Calculated properties

r2SCAN+rVV10 predicts that the etch step (*O)2SiF2 + H2O(g) + H2O(g) → (*O)SiF2(OH) + *OH + H2O(g) (H2O breaking the Si-O back bond, with a second H2O as the proton's relay; once the site has reacted with 1 HF) on amorphous SiO2 with 4.1 OH per nm² (at the Si that starts bonded to F at 1.57, F at 1.58, O at 1.60 and O at 1.61 Å, whose 1.61 Å bond breaks, 1.45 nm² cell) (remark: not checked against measurements; one patch of a glass that a learned potential made; one site of one small amorphous model; the surface is metastable, as it has a lower form) has a total adsorption energy of the two co-adsorbed reactants (negative for exothermic adsorption) of -1.45 eV and an E(separated products) − E(separated reactants) of -0.53 eV.

HSE06-D3(BJ)//r2SCAN+rVV10 gives the etch step (*Si)SiH2(OH) + HF(g) + H2O(g) → *SiH + H2O(g) + SiH2F(OH)(g) (HF breaking the last Si-Si back bond, with H2O as the proton's relay) on Si(111) covered by 1 ML H (one per top Si atom) (simulation cell with a 1.15 nm² cross-section parallel to the surface) (remark: not checked against measurements) a total adsorption energy of both molecules before reaction, negative if bound of -0.90 eV, an E_rxn, isolated reactants to isolated products of -1.01 eV, a reaction energy from the separated reactants to the adsorbed products, before desorption of -1.48 eV and a total desorption energy of both gaseous products of 0.47 eV.

HSE06-D3(BJ)//r2SCAN+rVV10 with a ωB97M-V cluster correction gives the etch step (*N)2(*NH)SiCl + HF(g) + H2O(g) → (*N)2(*NH)SiF + HCl(g) + H2O(g) (HF replacing Cl, with H2O as the proton's relay) on β-Si3N4(0001) with 6.0 NH2 and 6.0 NH per nm² (1.50 nm² cell) (remark: not checked against measurements) a total adsorption energy of the two co-adsorbed reactants (negative for exothermic adsorption) of -1.05 eV, an E(separated products) − E(separated reactants) of -0.47 eV, a reaction energy from separated reactants to adsorbed products of -1.19 eV and a total desorption energy of the two gaseous products of 0.72 eV.

ωB97M-V//r2SCAN+rVV10 gives the etch step *Zn + *OH + HF(g) + H2O(g) → *Zn-F + H2O(g) + H2O(g) (HF turning OH into H2O, with H2O as the proton's relay, with its F going to Zn) on a-InGaZnO4 with 6.9 OH/nm² (simulation cell with a 1.16 nm² cross-section parallel to the surface) (remark: not checked against measurements; one patch of a glass that a learned potential made; the surface is metastable, as it has a lower form) a total adsorption energy of both molecules before reaction, negative if bound of -1.60 eV, an E_rxn, isolated reactants to isolated products of 0.88 eV, an E_rxn at the best site found, isolated reactants to isolated products of -0.31 eV and a reaction energy from the separated reactants to the adsorbed products, before desorption of -1.36 eV.